Computed values

At the r²SCAN+rVV10 level, the reaction SiCl4(g) → SiCl3* + Cl* (dissociative adsorption) at two neighbouring atoms of a step's edge (bare C and bare C) on otherwise H-covered 4H-SiC(0001) with bilayer steps (2.62 nm² cell) shows a Si-C distance at the transition state (a bond that the reaction forms) of 3.52 Å, a Cl-C distance at the transition state (a bond that the reaction forms) of 1.91 Å, a Si-Cl distance at the transition state (a bond that the reaction breaks) of 2.23 Å and a lower bound on the transition state's imaginary frequency of 49 cm-1.